{"compound": "RbMnI3", "space_group": "P-1, No. 2", "system": "Te(I) center (4-fold site), 1-in-18 replacement", "method": "evGW0@r²SCAN", "calculated E_LUMO − E_HOMO [eV]": 2.761}
{"compound": "Ti4CoNiAl5", "space_group": "Pm", "method": "MS-PBEl", "V/N [A^3/atom]": 15}